{"compound": "Mo growth on Mo(110) by thermal ALD, half-cycle A: Mo(C6H6)(CO)3, half-cycle B: HCHO", "system": "doses: 10 Pa for 2 s then 100 Pa for 10 s, with 5 s purges", "method": "a mean-field microkinetic model on RPBE//rev-vdW-DF2 (worse than guessing on published processes)", "remark": "this model missed its lab check; the model has no sink for the precursor's carbon, so any that stays limits growth; saturation is unsure, as dense layers rebuild the surface; no growth of Mo, with solid C favoured; that may be false, as this functional puts deposition too far uphill; the precursor alone deposits more if its residues can form a compound", "net Mo growth per cycle (200 °C) [atoms/nm²]": 0.00, "net Mo growth per cycle (300 °C) [atoms/nm²]": 0.00, "net Mo growth per cycle (400 °C) [atoms/nm²]": 0.00}
{"compound": "O on S's site beside a vacancy of S across the layer in free-standing monolayer 2H-MoS2", "method": "r2SCAN+rVV10", "remark": "not checked against measurements", "binding energy (positive if they attract) (between neutral defects) [eV]": 0.08}
{"compound": "decomposition of surface-bound SiICH3 to surface-bound CH3 and SiI on silicon-terminated Mo3Si(110)", "method": "harmonic transition-state theory on RPBE//rev-vdW-DF2", "log10 of the forward rate constant in s⁻¹ (200 °C)": -3.4, "log10 of the forward rate constant in s⁻¹ (300 °C)": -0.6, "log10 of the forward rate constant in s⁻¹ (400 °C)": 1.4, "log10 of the backward rate constant in s⁻¹ (300 °C, per site at unit coverages)": 0.4}
{"compound": "Nb(110) + 3.3 F nm⁻² (terrace)", "system": "etch step *NbF3 + *F → NbF4(g) (the Nb is an adatom, and takes F from the terrace), 1.23 nm² surface cell", "method": "r2SCAN+rVV10", "remark": "not checked against measurements; the initial surface has a lower form", "reaction energy (to the adsorbed product in its lowest form found) [eV]": -0.06}
{"compound": "amorphous SiO2 with 4.1 OH/nm²", "system": "(cyclopentadienyl)tris(dimethylamido)hafnium adsorbed on a full inhibitor layer of pivalic acid (bound by tBuCOOH + OH* → C5H9O2* + H2O; 2.8 per nm²), less one molecule per cell,, 1.45 nm² supercell", "method": "transition-state theory on optB88-vdW//r2SCAN+rVV10", "remark": "not checked against measurements; one patch of a glass that a learned potential made; the slab has a lower form; with estimated vibrations", "Arrhenius activation energy of molecular desorption (250 °C) [eV]": 1.28, "log10 of the rate constant of molecular desorption in s⁻¹ (150 °C)": 3.9, "log10 of the rate constant of molecular desorption in s⁻¹ (250 °C)": 6.8, "log10 of the rate constant of molecular desorption in s⁻¹ (350 °C)": 8.8}
{"compound": "Gd-substituted wurtzite Al0.83Sc0.17N (8.33% cation-site substitution)", "system": "zero pressure, one Al36Sc8Gd4N48 SQS", "method": "HSE06 hybrid DFT", "longitudinal sound speed along c at open circuit [km/s]": 8.61}
{"compound": "Si(100)-(2×1):H with one H bonded to each Si of every dimer", "system": "band of the Si-Si stretch of Si bonded to C, two Cl and Si (mixed with the symmetric Si-Cl stretch of Cl bonded to Si; motion of the slab's own bonds; one mode per cell) at the reacting site after the step Si-H* + Si(nPr)Cl3 → Si-Si(nPr)Cl2* + HCl, cell area 1.2 nm²", "method": "rev-vdW-DF2", "remark": "the product may have lower forms", "mean length of the stretching bonds [Å]": 2.351}
{"compound": "CCCC(ads) → CCC(ads) + C(ads) on Al-terminated Al3Ti(110)", "method": "harmonic transition-state theory on rev-vdW-DF2", "remark": "this method missed its lab check on barriers; the surface itself rearranges", "log10 of the forward rate constant in s⁻¹ (200 °C)": 6.8, "log10 of the forward rate constant in s⁻¹ (300 °C)": 7.9, "log10 of the forward rate constant in s⁻¹ (400 °C)": 8.7, "log10 of the backward rate constant in s⁻¹ (300 °C, per site at unit coverages)": 2.4}
{"compound": "dissociation of adsorbed CCCHCCF2 into CCCHCCF* and F* on Al-terminated θ-CuAl2(001)", "method": "optB88-vdW//rev-vdW-DF2", "remark": "the same calculation in rev-vdW-DF2 missed its lab check", "activation barrier from the adsorbed reactant [eV]": 0.25}
{"compound": "loss of one O atom from adsorbed CF3C(O)2CHC(O)O to the Cu(111) surface, leaving CF3C(O)2CHCO* and O*", "method": "harmonic transition-state theory on optB88-vdW//rev-vdW-DF2", "remark": "the same calculation in rev-vdW-DF2 missed its lab check on barriers", "log10 of the forward rate constant in s⁻¹ (200 °C)": 6.2, "log10 of the forward rate constant in s⁻¹ (300 °C)": 7.5, "log10 of the forward rate constant in s⁻¹ (400 °C)": 8.4, "log10 of the backward rate constant in s⁻¹ (300 °C, per site at unit coverages)": 8.6}
{"compound": "the gas-phase reaction SiMe(NMe2)3 + NH3 → Si(NH2)(NMe2)3 + CH4", "method": "PBE0-D3(BJ)", "remark": "not checked against measurements; the barrier from the reactants' complex may be much higher", "activation enthalpy at 298 K (one step, from separated reactants) [kJ/mol]": 219.4, "activation entropy at 298 K and 1 bar (one step, from separated reactants) [J/(mol K)]": -165}
{"compound": "the gas-phase abstraction SiH2Cl2 + NH2 → SiHCl2 + NH3", "method": "PBE0-D3(BJ)//ωB97X-D3(BJ)", "remark": "the same calculation in ωB97M-V missed its lab check on activation energies", "activation enthalpy at 298 K (from separated reactants, doublet path) [kJ/mol]": -1.6}
{"compound": "bare TiN(100)", "system": "reaction [C5H4N]* + MoF6 → F* + [C5H4N]MoF5* at a full inhibitor layer of pyridine (bound by pyridine → C5H4N* + ½ H2; 4.5 per nm²), 1.78 nm² cell", "method": "r2SCAN+rVV10", "remark": "not checked against measurements; from a constrained structure, not a true saddle; the top may be a constrained point on the way into the layer", "transition-state energy (relative to the separated reactants) [eV]": -0.39}
{"compound": "gas-phase ion-pair formation e⁻ + GaF3(thf) → GaF3⁻ + THF⁺ + e⁻", "system": "thf: tetrahydrofuran", "method": "ωB97M-V//ωB97X-D3(BJ)", "remark": "not checked against measurements", "thermochemical threshold energy at 0 K [eV]": 8.80}
{"compound": "surface reaction Ta(CH3)Br4* + H* → TaBr4* + CH4* on the Al-terminated Al3Ta(110) surface", "method": "harmonic transition-state theory on optB88-vdW//rev-vdW-DF2", "remark": "the same calculation in rev-vdW-DF2 missed its lab check on barriers", "log10 of the backward rate constant in s⁻¹ (300 °C, per site at unit coverages)": -6.5}
{"compound": "conversion of [Sn(H2O)5]²⁺ to [Sn(C3H4N2)(H2O)3]²⁺ in water with uptake of one C3H4N2 and loss of 2 H2O", "system": "ligand, in any protonation state: imidazole", "method": "PBE0-D3(BJ)/SMD//B3LYP-D4 with no outer waters", "remark": "the same calculation in ωB97M-V/SMD missed its lab check; the method's mean absolute error on like measurements is 8.8 log units", "log10 of the binding constant at 25 °C": 5.6}
{"compound": "bixbyite In2O3", "space_group": "Ia-3", "system": "Cu on In's site, charge +1, spin 3/2, on the In site with 6 O at a mean 2.18 Å, about C1 symmetry, nucleus: Cu with 6 O at 1.99 to 2.08 Å, part of the defect and with the most spin", "method": "HSE06 hybrid DFT", "remark": "the ground state is unsure", "net spin on the atom (in its Voronoi cell) [electrons]": 1.026, "net s spin on the atom (in its PAW sphere) [electrons]": -0.010, "net p spin on the atom (in its PAW sphere) [electrons]": -0.014, "net d spin on the atom (in its PAW sphere) [electrons]": 1.066}
{"compound": "tmeda adsorbed on Ni(111)", "system": "tmeda: tetramethylethylenediamine", "method": "r2SCAN+rVV10//rev-vdW-DF2", "remark": "the same calculation in rev-vdW-DF2 missed its lab check", "adsorption energy (negative if bound) [eV]": -1.92, "formation energy (against CH4(g), NH3(g) and H2(g)) [eV]": 4.56}
{"compound": "gas-phase reaction MoCl5(OiPr) → MoCl5 + OiPr", "method": "CCSD(T)//PBE0-D3(BJ)", "remark": "not checked against measurements", "bond dissociation enthalpy at 298 K [kJ/mol]": 210.1}
{"compound": "Al(C2H5)2I* → Al(C2H5)2* + I* step on the Al-terminated γ-TiAl(110) slab", "method": "RPBE//rev-vdW-DF2", "remark": "no saddle was found on the path; a reactant or product has no intact minimum; further bonds break past the saddle", "energy of the proposed path's top above the adsorbed reactant [eV]": 0.00, "energy of the proposed path's top relative to the gas-phase reactant [eV]": -0.35}
{"compound": "a free-standing (111) film of 5 cation layers cut from rhombohedral (R3) HfO2", "system": "indexed on a 5.1 × 5.1 × 5.1 Å cell, in-plane lattice relaxed, with areas as cut, bare, faces named by its polarization as cut", "method": "r2SCAN+rVV10", "remark": "not checked against measurements; the film left that phase as it relaxed, and what it became depends on the search", "effective coordination number in cation layer 1 (counted from the polarization's positive face)": 5.7, "effective coordination number in cation layer 2 (counted from the polarization's positive face)": 6.7, "effective coordination number in cation layer 3 (counted from the polarization's positive face)": 6.6, "effective coordination number in cation layer 4 (counted from the polarization's positive face)": 6.7, "effective coordination number in cation layer 5 (counted from the polarization's positive face)": 5.7}
{"compound": "amorphous InGaZnO4 (cooled at 270 K/ps)", "system": "O atom (bonded to 2 Ga and 2 Zn; 2.48 Å from the defect) at interstitial H (charge +1; as a hydroxyl; nearest metals Ga at 2.3 Å, Zn at 2.5 Å, Zn at 2.6 Å, Ga at 2.6 Å and Zn at 2.8 Å)", "method": "r2SCAN meta-GGA", "remark": "not checked against measurements; a learned potential made the glass; includes a lasting rearrangement of the glass; without the cell's charged background, about 0.2 eV higher per unit of positive charge; with the core hole its sign may differ", "initial-state O 1s binding-energy shift (relative to its element's mean in the defect-free film) [eV]": 0.12, "initial-state O 1s binding-energy shift (relative to the same atom without the defect) [eV]": 0.07}
{"compound": "electron-induced heterolytic dissociation AlCl3(C2H4) → AlCl3⁻ + C2H4⁺ in the gas phase", "method": "ωB97M-V//ωB97X-D3(BJ)", "remark": "not checked against measurements", "thermochemical threshold energy at 0 K [eV]": 9.57}
{"compound": "gaseous MoO2Cl2(OH2)", "system": "name: aquadichlorodioxomolybdenum", "method": "B2GP-PLYP-D3(BJ)//ωB97X-D3(BJ)", "remark": "not checked against measurements; spin-contaminated", "vertical ionization energy [eV]": 12.07}
{"compound": "gaseous Co(OH)", "system": "name: hydroxocobalt", "method": "ωB97X-D3(BJ)", "Hirshfeld charge on the Co atom [e]": 0.28, "Hirshfeld charge on the hydroxo ligand [e]": -0.28, "Hirshfeld spin population on the Co atom": 1.91, "Hirshfeld spin population on the hydroxo ligand": 0.09}
{"compound": "reaction Rh(CH2CHCCH2)(Cp)* → Rh(Cp)* + CH2CHCCH2* on Rh(211)", "method": "optB88-vdW//rev-vdW-DF2", "remark": "the same calculation in rev-vdW-DF2 missed its lab check", "activation barrier from the adsorbed reactant [eV]": 0.03}
{"compound": "an SnS-type monolayer of GeSe", "system": "at +4% strain along the zigzag axis with the other axis held, in a form with the polar displacement turned along the zigzag axis, on the polar form's lattice", "method": "r2SCAN meta-GGA", "remark": "not checked against measurements", "energy relative to the polar form [meV per 4-atom cell]": 633.82}
{"compound": "amorphous indium gallium zinc oxide with an atomic ratio of In:Ga:Zn = 1:1:4", "system": "O atom (neighbours Zn at 1.91 Å (which has 3 O), Zn at 1.96 Å (4 O), Zn at 1.98 Å (4 O), Zn at 2.02 Å (4 O); 2.9 Å from the defect) at an O vacancy (charge +2; the missing O was bonded to 1 In, 1 Ga and 1 Zn; nearest metals In at 2.2 Å, Zn at 2.3 Å, Ga at 2.8 Å, Zn at 3.1 Å and Zn at 3.4 Å)", "method": "r2SCAN with a full core hole", "remark": "such values missed their lab check; a learned potential made the glass", "shift of the onset of the O K-edge absorption (relative to the same atom without the defect) [eV]": -0.06, "shift of the centroid of the O K-edge absorption (relative to the same atom without the defect) [eV]": -0.13}
{"compound": "a free-standing (010) film of 6 cation layers cut from monoclinic (P21/c) Hf0.5Zr0.5O2", "system": "Hf and Zr in alternate planes, with 4 H2O taken up on each face per 27 Å² cell", "method": "r2SCAN+rVV10", "remark": "not checked against measurements", "energy relative to the bulk monoclinic (P21/c) phase and free H2O at 0 K [meV per cation]": -298.8}
{"compound": "the reaction BH2Cl* → BH2* + Cl* on W(110)", "method": "RPBE//rev-vdW-DF2", "remark": "not checked against measurements", "reaction energy (each species adsorbed separately) [eV]": -0.73}
{"compound": "O-site F dopant in amorphous InGaZnO (In/Ga/Zn = 3/2/1)", "system": "O site originally coordinated by two Ga (1.85, 1.97 Å) and two In (2.25, 2.63 Å), Fermi level at the CBM, relative to ½F2 and ½O2", "method": "DD-PBE0", "remark": "a learned potential made the glass; not checked against measurements; one site in one model", "formation energy (charge +1) [eV]": -0.13, "formation energy (charge -1) [eV]": 0.40}
{"compound": "Ir(111) with one fcc-bound O atom per four top-layer Ir atoms (2×2 periodicity)", "system": "surface Ir atom (bonded to 9 Ir, and to Br of the adsorbate; 1.2 Å below the adsorbate-free surface's top heavy atom; one of 2 alike) beside reacted Br2 (split into 2 × Br (on Ir)), 0.98 nm⁻² coverage", "method": "r2SCAN on r2SCAN+rVV10 geometries", "remark": "other products may be lower", "Bader charge of Ir (ground state) [e]": 0.07, "Bader charge of Ir (with the core hole, counting its charge) [e]": -0.11}